Computed values

TASK gives V_O defect in the interface region of a-La2O3 on a-SiO2 (within non-crystalline La2O3, 2.4 Å from interface no. 1) (remark: one site in one model; a lower structure may be missing; the same calculation in HSE06 missed its lab check) a (+2/+1) charge transition level above the VBM of amorphous La2O3 of 2.88 eV.